Computed values

ThO2 (thorium dioxide) (space group #225); r2SCAN; calculated E_gap 4.9 eV [experiment: optical gap = 6.0 eV (approximate value)]